amorphous SiO2 with 4.1 F per nm², reaction F* + RuO4 → RuO4F* (bound by one of its O in the place of that F), 1.45 nm² cell; r2SCAN+rVV10 (remark: one patch of a glass that a learned potential made; the saddle may be that of another motion; the slab has a lower form); d$_{TS}$(Ru–F) of the bond formed in the reaction 1.94 Å; d$_{TS}$(O–Si) of the bond formed in the reaction 1.63 Å; F–Si separation at the saddle point for the bond that breaks 2.57 Å; lower bound on the imaginary frequency of the transition state 27 cm⁻¹
amorphous InGaZnO$_{4}$ film surface with an areal OH density of 6.9/nm², tetrakis(dimethylamido)hafnium adsorbed, in-plane cell area 1.16 nm²; r2SCAN+rVV10 (remark: not checked against measurements; a lower, reacted state exists; one patch of a glass that a learned potential made; the slab has a lower form); ΔE$_{ads}$ for the molecularly adsorbed state (negative = stable) -2.80 eV
CH$_{3}$C(O)CC(CH$_{2}$)O* on Mo(110); rev-vdW-DF2; closest C(ads)–Mo(surf) contact 2.15 Å; closest O(ads)–Mo(surf) contact 2.13 Å; longest C-C bond length in the adsorbate 1.50 Å; r$_{max}$(C–O), adsorbate-internal bonds 1.40 Å
monoclinic HfO$_{2}$ (P2$_{1}$/c, no. 14), interstitial fluorine adjacent to interstitial hydrogen, charge +1, spin 1/2, about C1 symmetry, nucleus: Hf with 7 O at 2.05 to 2.24 Å, 3.06 Å from the atom with the most spin; r2SCAN on HSE06 geometries (remark: the isotropic part lacks core polarization); ¹⁷⁷Hf isotropic hyperfine parameter a$_{iso}$ -5.86 MHz; axial part (A∥ − A$_{iso}$)/2 of the ¹⁷⁷Hf hyperfine tensor -0.18 MHz
diamond cubic Si (Fd-3m), Gd on Si's site; r2SCAN with HSE06 band edges (remark: not converged with the cell's size; a charge may not be stable; this method missed its lab check on levels); ZPL (h⁺ capture at q = -1) 0.72 eV
bare Ru(0001), C atom (in C11H13Hf; bonded to H, 2 C and Hf; one of 8 alike) of reacted HfCp2Me2 (split into C11H13Hf (on Ru) and CH3 (on Ru)), coverage 0.99 per nm²; RPBE ΔSCF on r2SCAN+rVV10 geometries (remark: its lab check passed, but had no case like this; other products may be lower; a charge-transfer final state, so the main line may lie higher); C 1s XPS peak position on a Fermi-referenced binding-energy scale calibrated with one measured line 284.87 eV
amorphous Al2O3, one He atom, at one cell's bottleneck, in a ring of 5 Al and 5 O atoms, centred 1.58 Å from the nearest atom of the undisturbed glass, closest contact He to Al 1.74 Å; rev-vdW-DF2 on r2SCAN+rVV10 geometries (remark: not checked against measurements; a learned potential made the glass; bonds of the glass change); energy barrier for permeation from the gas phase to the highest saddle point on the most favourable path through the glass 2.15 eV; diffusion barrier (highest point on the lowest-barrier path through the glass, relative to the lowest-energy site) 2.00 eV
SiO$_{2}$ on Si(001), model 3, Si dangling bond (backed by three Si, a model of the Pb1 centre) near the interface, 1.0 Å into the Si from interface 1, total charge 0, reaction: Si• + H2 → Si-H + H; RPBE + transition-state theory with a kT/h prefactor (remark: one path at one site in one model; the same calculation in HSE06 missed its lab check); order of magnitude, log10(k/s⁻¹), of the forward rate with zero-point vibrational energy correction at 125 °C -2.3; order of magnitude, log10(k/s⁻¹), of the forward rate with zero-point vibrational energy correction at 400 °C 4.1; decadic logarithm of the ZPVE-corrected rate constant of the reverse reaction in s⁻¹ at 125 °C 10.7; decadic logarithm of the ZPVE-corrected rate constant of the reverse reaction in s⁻¹ at 400 °C 11.8